DFT results

Within PET-OMAD-S+D3(BJ) (machine-learned potential), the (11-20) surface plane of CaCd₂As₂ (P-3m1) (6.7 Å film) is found to have a surface energy σ of 1.10 J/m^2.

The (10-10) surface plane of lithium hexafluorohafnate (P-31m) (12.9 Å film) was studied in DFT (PBE) (remark: doubtful: it includes the strain energy of another functional's geometry), where its surface energy σ equals 0.30 J/m^2.

The (001) surface plane of Li₉Al₄ (C2/m) (15.5 Å film) was studied in DFT (PBEsol), where its surface energy σ equals 0.75 J/m^2.

Within PBE+D3(BJ), the (001) surface plane of tellurium dioxide (P4₃2₁2) (7.4 Å film) is found to have a surface energy σ of 0.49 J/m^2.